{"formula": "a-Si3N4 slab terminated by NH2 (4.3 nm⁻²) and NH (4.3 nm⁻²)", "case": "reaction [C4H7O2]* + HfCl4 → Cl* + [C4H7O2]HfCl3 at a full inhibitor layer of butanoic acid (bound by nPrCOOH + NH2* → C4H7O2* + NH3; 4.3 per nm²), slab cell with a surface area of 1.16 nm²", "xc": "ωB97M-V//r2SCAN+rVV10", "remark": "not checked against measurements; its edge-sharing tetrahedra may be unusually reactive; one patch of a glass that a learned potential made; the slab has a lower form", "ΔE_rxn (separated reactants → adsorbed products) [eV]": 0.31}
{"formula": "reaction CHC* + O* → C2* + OH* on the Ru(10-11) surface", "xc": "rev-vdW-DF2", "remark": "not checked against measurements", "ΔE_rxn (species adsorbed separately) [eV]": 1.00}
{"formula": "H-transfer step from adsorbed SiH4 to the Mo(110) surface, SiH4* → SiH3* + H*", "xc": "RPBE//rev-vdW-DF2", "remark": "not checked against measurements", "ΔE_rxn (species adsorbed separately) [eV]": -0.36}
{"formula": "a-SiO2 slab with 4.1 surface OH per nm²", "case": "reaction [CH2O3S]H* + RuO4 → [CH2O3S]ORuO2(OH)* at a full inhibitor layer of methanesulfonic acid (bound by MeSO3H + OH* → CH3SO3* + H2O; 3.4 per nm²), less one molecule per cell,, slab cell with a surface area of 1.45 nm²", "xc": "optB88-vdW//r2SCAN+rVV10", "remark": "not checked against measurements; one patch of a glass that a learned potential made; the slab has a lower form", "ΔE_rxn (separated reactants → adsorbed products) [eV]": -0.67}